Pd2SnAs [P21/c] by r²SCAN => average volume per atom 18.4 Å3/atom
Zn2GeSiN4(101) surface [P21] by r²SCAN => ionization energy 5.10 eV